Formula & Space group & Functional & ΔH_f [eV per atom] \\
\hline
Sr₃Cu₂AgAs₃ & #155 & PBEsol & -0.78 \\